Computed values

According to DFT (r2SCAN), the (001) surface of scheelite-type YAsO4 (I41/a) has an ionization potential of 7.68 eV.
According to r²SCAN+DMFT at 600 K with no U on the anions, double perovskite NiMnSc2O6 has a photon energy at α = 5 × 10⁴ cm⁻¹ for an insulator in DMFT of 2.5 eV, a DMFT-calculated solar absorptivity at a film thickness of 200 nm of 17.4 %, an absorption coefficient at a wavelength of 633 nm from dynamical mean-field theory of 0.0 per μm, a reflectivity at 633 nm (DMFT) of 18 % and an energy gap of the paramagnetic state in the DFT+DMFT calculation of optical properties of 2.3 eV.
According to DFT (r2SCAN), BiRu2O6 (P-31m) has a ΔE_f of -1.17 eV per atom.
At the hybrid DFT (HSE06) level, Na2CdSnS4 (I-4) shows a calculated lowest direct bandgap of 2.97 eV.
At the r²SCAN+rVV10 level, Cu2CdSnTe3S (Cm) shows a κ_ph,a (300 K, r2SCAN BTE) of 4.41 W m⁻¹ K⁻¹, a b-axis κ_l at T = 300 K obtained by solving the BTE with the r²SCAN functional of 4.07 W m⁻¹ K⁻¹, a κ_L along c at 300 K (r2SCAN-BTE) of 3.67 W m⁻¹ K⁻¹, a MFP below which phonons contribute 50% of κ_lat at 300 K (r²SCAN, BTE) of 91.1 nm, an average lattice thermal conductivity κ_L at 300 K without isotope scattering (Boltzmann transport equation, r2SCAN) of 3.97 W m⁻¹ K⁻¹ and a Γ_4ph/Γ_total of heat-carrying phonons at 300 K (r2SCAN, BTE) of 16.6 %.
According to hybrid DFT (HSE06), Na2LaYF8 (I-4) has a ΔE_f of -3.85 eV per atom.
At the DFT (r2SCAN) level, Zr3S4 (Cmmm) shows a width of the hyperbolic energy window of 0.00 eV, a CIELAB chroma of 46, a CIE L* of 79.2, a CIELAB a* of -1, a b* of 46 and a smallest principal value of ħω_p of 4.58 eV.
According to AMSET (on r²SCAN's bands), BaCuSF (P4/nmm) has an electron drift mobility in the photodiode of 27.2 cm²/Vs and a mobility μ_p of holes in the photodiode material of 4.6 cm²/Vs.
At the r²SCAN+U level, CuPO4 (C2/c) shows a ΔE_f of -1.63 eV per atom.
According to DFT (r2SCAN), the (001) surface plane of Ca3Ga2Sn2GeO12 (I41/acd) (remark: may be polar) has a surface formation energy of 1.72 J/m2.
At the DFT (r2SCAN) level, NiTi3S6 (R-3) shows a ΔE_f of -1.40 eV per atom.
At the r²SCAN+rVV10 level, Pt2Bi3Sb (Pm) shows a density ρ of 12.26 g/cc, a cohesive energy of 4.10 eV per atom and an electronic DOS g(E_F) of 0.371 per eV per atom.
According to DFT (r2SCAN), Ta3Si (P42/n) has a net magnetization of 0.00 μB/atom.
At the HSE06, on the structure from r²SCAN+U, of the electrons alone, at long wavelengths level, TlFeMo2O8 (Pnma) shows a linear birefringence of 0.057 and a refr. index of 1.982.
At the phonons alone in r²SCAN, at 300 K level, V4C3H (R-3m) shows an electronic mean free path ℓ at T = 300 K from r²SCAN, with any spin–orbit coupling correction included of 8.4 nm and an intrinsic (phonon-limited) resistivity ρ at 300 K of 23.61 uOhm cm.
According to DFT (r2SCAN), Ni3InN (Pm-3m) has an incompressibility of 203 GPa.